When AgInF4 in P21/c is calculated with r2SCAN, the elastic stiffness C46 is -8.3 GPa.

We ran r2SCAN+rVV10 on Zr4CTe5 in C2/m and found that its V_zz(C) is -1.09 ×10²¹ V/m² and its asymmetry parameter η of the C EFG tensor is 0.11.

When Ca4PuH10 in R-3m is calculated with r2SCAN, the DOS at the Fermi level (SOC included) is 0.09 per eV per atom.

When MnReF6 in R-3 is calculated with r2SCAN+U, the magnetic moment is 0.25 μ_B/atom.

We ran r2SCAN on NiSbAs in Pmn21 (remark: metallic, and in good metals electrons carry most of the heat) and found that its K/G is 2.01, its speed of sound (longitudinal) is 4.88 km s⁻¹, its transverse wave speed c_T is 2.67 km s⁻¹, its mean sound velocity v_m is 2.97 km s⁻¹, its Θ_D is 334 K and its κ_ph,min is 0.81 W/m·K.

When MnFeAlB2 in Amm2 is calculated with r2SCAN, the average Bader charge of Mn is 0.11 e, the average Bader charge of Fe is -0.10 e, the average Bader charge of Al is 1.74 e and the average Bader charge of B is -0.87 e.

We ran r2SCAN on CoMnFeS4 in P4122 and found that its minimum cobalt–sulfur bond distance d_min is 2.20 Å, its minimum iron–sulfur bond distance d_min is 2.42 Å and its minimum manganese–sulfur bond distance d_min is 2.42 Å.

When YIr4Sn6 in I-42m is calculated with r2SCAN, the electronic density of states at the Fermi level N(E_F) is 0.32 per eV per atom.